At the DFT (r2SCAN) level, Mg3Ti5BiO15 (space group P1, No. 1) (distant dopant pair) shows a defect–defect interaction energy (negative if attractive) of -0.737 eV.
According to PET-OMat-S (machine-learned potential), Pt4In7Fe (space group Amm2) (middle pair) has a defect–defect interaction energy (negative if attractive) of 0.028 eV.
According to r2SCAN+rVV10, Sr4Pt2Cu6PbAs7 (space group Cm, No. 8) (distant dopant pair) (remark: doubtful: the cells may differ in a second way, such as a distortion that only some of them made, so their differences needn't come from the stated change) has a defect–defect interaction energy (negative if attractive) of -0.202 eV.
According to DFT (r2SCAN), Na6Ca3Ge3Se2Br16 (space group P1) (close pair) has a defect–defect interaction energy (negative if attractive) of -1.043 eV.
According to r2SCAN+D3(BJ), YZr5Ti6Ir6 (space group P-1, No. 2) (distant dopant pair) (remark: doubtful: it includes the strain energy of another functional's geometry) has a defect–defect interaction energy (negative if attractive) of 0.004 eV.
According to DFT (PBEsol), Sn3InGe11C3 (space group P1, No. 1) (middle dopant–dopant configuration) (remark: doubtful: the cells may differ in a second way, such as a distortion that only some of them made, so their differences needn't come from the stated change) has a defect–defect interaction energy (negative if attractive) of -0.904 eV.
At the PET-OMat-S (machine-learned potential) level, Cr15Sb (space group Immm, No. 71) (short dopant–dopant distance) shows a defect–defect interaction energy (negative if attractive) of 0.817 eV.
At the rev-vdW-DF2 level, Pd6Bi5AsSb2 (space group P1) (close pair) (remark: doubtful: it includes the strain energy of another functional's geometry) shows a defect–defect interaction energy (negative if attractive) of -0.287 eV.
At the DFT (PBEsol) level, Ni5SbGe2S8 (space group P1, No. 1) (short dopant–dopant distance) (remark: doubtful: the cells may differ in a second way, such as a distortion that only some of them made, so their differences needn't come from the stated change) shows a defect–defect interaction energy (negative if attractive) of -0.917 eV.
According to DFT (r2SCAN), In7GeN6As2 (space group P1, No. 1) (short dopant–dopant distance) (remark: doubtful) has a defect–defect interaction energy (negative if attractive) of -0.174 eV.
At the HSE12s level, ordered Zr3NiSi2.5Ge0.5 (space group P1, No. 1) (middle dopant–dopant configuration) (remark: doubtful: it includes the strain energy of another functional's geometry) shows a defect–defect interaction energy (negative if attractive) of 0.084 eV.
According to BEEF-vdW, Ta16V2N9 (space group Cm) (far pair) (remark: doubtful: it includes the strain energy of another functional's geometry) has a defect–defect interaction energy (negative if attractive) of -0.043 eV.
According to CHGNet 0.3.0 (machine-learned potential), Mg8PSe7 (space group Imma, No. 74) (middle dopant–dopant configuration) has a defect–defect interaction energy (negative if attractive) of 0.057 eV.
At the r2SCAN+rVV10 level, Pd8ON15 (space group P1, No. 1) (middle dopant–dopant configuration) shows a defect–defect interaction energy (negative if attractive) of -0.046 eV.
According to DFT (r2SCAN), In2Al9GeAs2Sb10 (space group Cm, No. 8) (distant dopant pair) has a defect–defect interaction energy (negative if attractive) of 0.153 eV.
According to DFT (r2SCAN), Ta5MoMn2Ga4C4 (space group Cm, No. 8) (distant dopant pair) (remark: doubtful: the reference from which the result counts may be unsound) has a defect–defect interaction energy (negative if attractive) of -0.143 eV.
At the DFT (PBEsol) level, ZrRu17 (space group P-6m2) (far pair) (remark: doubtful) shows a defect–defect interaction energy (negative if attractive) of 0.195 eV.
At the DFT (r2SCAN) level, Ba2Ga4PSe7 (space group P1) (middle pair) shows a defect–defect interaction energy (negative if attractive) of -0.976 eV.
According to hybrid DFT (HSE06), Al7SiP6As2 (space group Imm2, No. 44) (distant dopant pair) (remark: doubtful: it includes the strain energy of another functional's geometry) has a defect–defect interaction energy (negative if attractive) of -0.162 eV.
According to hybrid DFT (HSE06), Yb9Si13Ge2 (space group R3) (far pair) (remark: doubtful: it includes the strain energy of another functional's geometry) has a defect–defect interaction energy (negative if attractive) of 0.011 eV.
At the DFT (r2SCAN) level, Zr2ZnPd8Ag (space group I4mm) (middle pair) (remark: doubtful: the result may have an error that comes from the set-up or the analysis) shows a defect–defect interaction energy (negative if attractive) of -0.816 eV.
According to r2SCAN+D3(BJ)-ATM, ordered Cu2ZnSnTe0.5S2.5Se (space group P1, No. 1) (short dopant–dopant distance) has a defect–defect interaction energy (negative if attractive) of 0.061 eV.
At the r2SCANh level, In4Al7GeP12 (space group P1, No. 1) (short dopant–dopant distance) (remark: doubtful: it includes the strain energy of another functional's geometry) shows a defect–defect interaction energy (negative if attractive) of -0.326 eV.
At the r2SCAN+SOC level, Nb5AsTe2 (space group P1, No. 1) (middle dopant–dopant configuration) (remark: doubtful: it includes the strain energy of another functional's geometry) shows a defect–defect interaction energy (negative if attractive) of -0.559 eV.